compound, space group, case, method, remark, result
CoPtNi2, P4mm, -, WC, -, density of states within about 0.2 eV of the Fermi energy 1.309 states/eV per atom; mean Fermi velocity ⟨vF⟩ 2.772 10⁵ m/s; spin polarisation in the vicinity of the Fermi level -70.69 %; maximum local spin moment 1.912 Bohr magnetons
ZrSiGe2, P-4m2, -, DFT-PBEsol, -, density of states within about 0.2 eV of the Fermi energy 0.623 states/eV per atom; mean Fermi velocity ⟨vF⟩ 2.988 10⁵ m/s
cubic BaPbO3, Pm-3m, -, DFT-PBEsol, doubtful, density of states within about 0.2 eV of the Fermi energy 0.094 states/eV per atom
ScIn3B3, R3m, +1.5% (0001) biaxial strain, DFT (r2SCAN), -, density of states within about 0.2 eV of the Fermi energy 0.352 states/eV per atom
PdCuSn8, C222, lattice fixed to that of PdAuSn8, TPSS, -, density of states within about 0.2 eV of the Fermi energy 0.400 states/eV per atom
AuIn3, C2/m, -, RPBE+D3, -, density of states within about 0.2 eV of the Fermi energy 0.405 states/eV per atom; mean Fermi velocity ⟨vF⟩ 9.672 10⁵ m/s
Ti4WCN4, Imm2, -, DFT-PBEsol, -, density of states within about 0.2 eV of the Fermi energy 0.448 states/eV per atom
Ga2PSb, R3m, lattice fixed to that of Ga2PAs, DFT-PBEsol, doubtful, density of states within about 0.2 eV of the Fermi energy 0.025 states/eV per atom
TiMoSi, P3m1, -, DFT-PBEsol, -, "density of states within about 0.2 eV of the Fermi energy 0.623 states/eV per atom; mean Fermi velocity ⟨vF⟩ 3.143 10⁵ m/s; Drude ħω_p (rms average over x, y and z) 3.815 eV; intraband plasma energy for polarisation parallel to the basal plane 3.801 eV; ωp ∥ c 3.844 eV; ρ0λ averaged over transport directions 14.51 10⁻¹⁶ Ω m²"
Zr2CoNiIn, Cmmm, -, DFT-PBEsol, -, density of states within about 0.2 eV of the Fermi energy 0.707 states/eV per atom
In2SbBi, P2_1/m, -, DFT (LDA), -, density of states within about 0.2 eV of the Fermi energy 0.281 states/eV per atom
V2InC, P6_3/mmc, +3% (0001) biaxial strain, vdW-DF, -, density of states within about 0.2 eV of the Fermi energy 0.804 states/eV per atom